{"compound": "thermal ALD of CoSi2 on Si-terminated CoSi2(111) from CoCp(CO)2, then Si2Cl6, then H2", "system": "doses: 10 Pa for 2 s then 100 Pa for 10 s then 100 Pa for 10 s, with 5 s purges", "method": "a mean-field microkinetic model on r²SCAN+rVV10//rev-vdW-DF2 (worse than guessing on published processes)", "remark": "this model missed its lab check; growth from the precursor alone may be false; the model has no sink for the precursor's carbon, so any that stays limits growth; no growth of CoSi2, with solid C favoured; that may be false, as this functional puts deposition too far uphill", "net Co growth per cycle (200 °C) [atoms/nm²]": 0.0053, "net Si growth per cycle (200 °C) [atoms/nm²]": 0.0053, "net Si growth per cycle (300 °C) [atoms/nm²]": 0.13}